First-principles data

Calculations on bis(ethylcyclopentadienyl)ruthenium adsorbed on a full inhibitor layer of benzoic acid (bound by PhCOOH + NH2* → C7H5O2* + NH3; 4.3 per nm²), less one molecule per cell, on amorphous Si3N4, surface groups: 4.3 NH2/nm² + 4.3 NH/nm² (1.16 nm² periodic slab model) with transition-state theory on HSE06-D3(BJ)//r2SCAN+rVV10 (remark: not checked against measurements; one patch of a glass that a learned potential made; the slab has a lower form; with estimated vibrations) yield an Arrhenius desorption activation energy of the intact molecule at 250 °C of 0.72 eV, a lg(k_des/s⁻¹), molecular desorption, T = 150 °C of 9.6, a lg(k_des/s⁻¹), molecular desorption, T = 250 °C of 11.3 and a lg(k_des/s⁻¹), molecular desorption, T = 350 °C of 12.4.
With LDA, we obtain for In2S3 (monolayer, structure type α-In2Se3) (with -4% strain applied biaxially, polarization flipped uniformly at constant lattice parameters) (remark: not checked against measurements; rough) a barrier out of a deeper well on the path of 168 meV per 5-atom cell.
Calculations on a single gas-phase pair of neutral Ar and As atoms (lowest-energy state found, with respect to the isolated atoms) with scalar-relativistic r2SCAN (remark: not checked against measurements) yield an energy relative to the separated atoms at R = 0.5 Å of 1154.5 eV, an energy relative to the separated atoms at R = 0.6 Å of 632.1 eV, an energy relative to the separated atoms at R = 0.7 Å of 377.5 eV, an energy relative to the separated atoms at R = 0.8 Å of 242.5 eV, an energy relative to the separated atoms at R = 0.9 Å of 161.6 eV and an energy relative to the separated atoms at R = 1 Å of 108.9 eV.
With CCSD(T)//ωB97X-D3(BJ), we obtain for the gas-phase reaction e + PFBr2 → PBr2 + F⁺ + 2e (remark: not checked against measurements) a thermochemical threshold at 0 K of 22.19 eV.
Calculations on H_i–N_i in m-HfO2 (charge-state-specific ground-state geometry) with DD-r2SCAN (remark: the pair may not be bound; the supercell may bias an open shell's anisotropy; not checked against measurements) yield a dΔE_f/dε for (001) in-plane biaxial strain (positive in tension), q = +3, ε_F = 0 at the VBM of -113 meV/% and a formation energy change per unit tensile strain under [100] uniaxial stress, q = +3, E_F at the valence band maximum of 26 meV/%.
With transition-state theory on r2SCAN+rVV10 (no better than guessing on published processes), we obtain for the initial uptake of tricarbonyl(trimethylenemethane)ruthenium after the inhibitor (dimethylamino)trimethylsilane (100 Pa; a full layer wherever it stays) on bare Ru(0001) versus α-cristobalite SiO2(101) with 4.9 Cl per nm² (precursor partial pressure 10 Pa) (remark: this method missed its lab check on sticking probabilities; first steps on ideal surfaces, not a film's selectivity; this approach missed its lab check on selectivity; uptake on Ru(0001) is rough) a log10 of the uptake rate on Ru(0001) over that on chlorinated cristobalite (150 °C) of 5.9, a log10 of the uptake rate on Ru(0001) over that on chlorinated cristobalite (250 °C) of 4.3 and a log10 of the uptake rate on Ru(0001) over that on chlorinated cristobalite (350 °C) of 3.2.
With LAK on r2SCAN geometries, we obtain for a Zn atom (neighbours O at 1.93, 1.98 and 2.00 Å; H at 1.69 Å; nearest metal Zn at 2.79 Å; 1.69 Å from the defect) at an O vacancy holding two H (charge +2; as one H on metal and a hydroxyl; the missing O was bonded to 1 In and 3 Zn; nearest metals Zn at 1.9 Å, Zn at 1.9 Å, In at 2.4 Å, Zn at 2.5 Å and Zn at 3.0 Å) in amorphous In-Zn oxide (In:Zn = 1:3) (remark: such values missed their lab check; a learned potential made the glass; the sign means little, as η is near 1) a ⁶⁷Zn quadrupole coupling constant (C_Q) of -11.2 MHz and an asymmetry parameter of the nuclear quadrupole interaction of 0.94.
Calculations on the Os_i defect in Si (charge-state-specific ground-state geometry) with HSE06 yield an acceptor ionization energy (-/0) of 1.13 eV, a linear pressure coefficient of ε(0/-1) − E_VBM of -17 meV/GPa and a pressure coefficient of E_C − ε(0/-1) of 0 meV/GPa. As measured, Si (Fd-3m) has a defect level below the conduction band of 0.22 eV (for Os, acceptor, interstitial (uncertain)).